Formula & Case & Functional & Remark & Initial-state O 1s binding-energy shift (relative to its element's mean in the defect-free film) [eV] & Initial-state O 1s binding-energy shift (relative to the same atom without the defect) [eV] \\
\hline
amorphous InGaZnO4 of low density (4.75 g/cm³) & O atom (bonded to 1 In, 1 Ga and 1 Zn; 3.20 Å from the defect) at interstitial H (charge +1; as a hydroxyl; nearest metals Ga at 2.5 Å, Ga at 2.5 Å, Zn at 2.6 Å, In at 2.9 Å and In at 3.2 Å) & DFT (r2SCAN) & not checked against measurements; a learned potential made the glass; the structure isn't a minimum in HSE06; without the cell's charged background, about 0.2 eV higher per unit of positive charge; with the core hole its sign may differ & 0.32 & 0.49 \\